First-principles data

r²SCAN gives Cu₅MoO₃₀Sr₁₀W₄ in I4/m, no. 87 a distance to the next valence band of its spin of 0.05 eV.
r2SCAN+U predicts that Ca₂LaO₇Ti₂ in I4/mmm, no. 139 has a nearest neighbours (Ti–O) of 1.90 Å, a nearest neighbours (Ca–O) of 2.23 Å and a nearest neighbours (La–O) of 2.72 Å.
r2SCAN+U gives Co₇H₄O₂₄P₆ in P-1, no. 2 a bulk over shear modulus of 2.25, a longitudinal sound speed of 6.86 km/s, a transverse sound speed of 3.62 km/s, a mean sound speed of 4.05 km/s, a Debye temperature of 554 K and a minimum lattice thermal conductivity of 1.7 W/(m K).
r²SCAN predicts that As₂Ba₂OSc₂ in I4/mmm, no. 139 has a field gradient Vzz (Ba) of -2.53 ×10²¹ V/m², a field gradient's asymmetry (Ba) of 0.00, a quadrupole coupling size (Ba) of 14.4 MHz, a highest NQR line (Ba) of 7.21 MHz, a field gradient Vzz (Sc) of -4.46 ×10²¹ V/m² and a field gradient's asymmetry (Sc) of 0.65.